Simulation summary

Crystal & Space group & Case & Method & Remark & Result \\
\hline
tetragonal Al$_2$Se$_5$ & No. 87 & -1% uniaxial strain along [100] & r2SCAN meta-GGA & - & strain energy per atom 0.397 meV per atom; σ$_{uniaxial}$ (tensile > 0) -0.512 GPa \\
SrRh2As2 & I4/mmm & +3.6% uniaxial strain along [001], other dimensions held & CHGNet 0.3.0 (machine-learned potential) & - & strain energy per atom 3.779 meV per atom; σ$_{uniaxial}$ (tensile > 0) 1.635 GPa \\
rhombohedral copper(III) fluoride (CuF$_3$) & No. 167 & +2.4% biaxial strain in the (10-10) plane & DFT (PBEsol) & - & strain energy per atom 4.383 meV per atom; mean in-plane stress (negative in compression) 2.380 GPa \\
MgAg2Al2 & C2/m & +3.6% biaxial strain in the (001) plane & EAM (force field) & doubtful: it relaxed to a cell whose proportions differ from the given one's by over 8% & strain energy per atom 15.87 meV per atom; mean in-plane stress (negative in compression) 3.748 GPa \\
tetragonal EuAgSeF & No. 129 & +2% uniaxial strain along [110] & PET-OMat-S (machine-learned potential) & - & strain energy per atom 1.544 meV per atom; σ$_{uniaxial}$ (tensile > 0) 1.185 GPa \\
tetragonal Sr$_3$PbSe$_4$ & No. 123 & -0.5% biaxial strain in the (001) plane & r2SCAN meta-GGA & - & strain energy per atom 0.577 meV per atom; mean in-plane stress (negative in compression) -0.617 GPa \\
Sc6AlN7 & Immm & -1.6% biaxial strain in the (001) plane & PET-OMAD-S (machine-learned potential) & - & strain energy per atom 8.460 meV per atom; mean in-plane stress (negative in compression) -8.135 GPa \\
tetragonal IrPtSn$_4$ & No. 123 & +1.6% biaxial strain in the (001) plane, other dimensions held & r2SCAN+SOC & - & strain energy per atom 8.452 meV per atom; mean in-plane stress (negative in compression) 3.816 GPa \\
Ag2Zn & I4/mmm & +1.2% biaxial strain in the (100) plane & MACE-MPA-0 (machine-learned potential) & doubtful: it relaxed to a cell whose proportions differ from the given one's by over 8% & strain energy per atom 1.233 meV per atom; mean in-plane stress (negative in compression) 0.937 GPa \\
tetragonal InAl$_2$P$_3$ & No. 119 & +1% uniaxial strain along [001] & DFT-LDA & - & strain energy per atom 0.507 meV per atom; σ$_{uniaxial}$ (tensile > 0) 0.752 GPa \\
monoclinic GeSi$_2$C$_3$ & No. 8 & +2% biaxial strain in the (001) plane & r2SCAN meta-GGA & - & strain energy per atom 12.62 meV per atom; mean in-plane stress (negative in compression) 8.746 GPa \\
cubic spinel germanium(IV) nitride & - & +1% uniaxial strain along [001] & r2SCAN meta-GGA & - & strain energy per atom 0.932 meV per atom; σ$_{uniaxial}$ (tensile > 0) 3.020 GPa \\
trigonal tellurium disulfide (TeS$_2$) & No. 164 & -1.5% biaxial strain in the (0001) plane & r2SCAN+D3(BJ) & - & strain energy per atom 4.380 meV per atom; mean in-plane stress (negative in compression) -1.939 GPa \\
Cs2RbMg3H9 & R-3m & -3% uniaxial strain along [11-20], other dimensions held & SevenNet-0 (machine-learned potential) & - & strain energy per atom 1.745 meV per atom; σ$_{uniaxial}$ (tensile > 0) -1.237 GPa \\
tetragonal SrC2 & I4/mmm & -1.5% biaxial strain in the (001) plane & PBEsol+D3(BJ) & - & strain energy per atom 3.536 meV per atom; mean in-plane stress (negative in compression) -2.173 GPa \\
tetragonal MgZn$_2$O$_3$ & No. 119 & +1% biaxial strain in the (001) plane & DFT (PBEsol) & - & strain energy per atom 0.561 meV per atom; mean in-plane stress (negative in compression) 0.904 GPa \\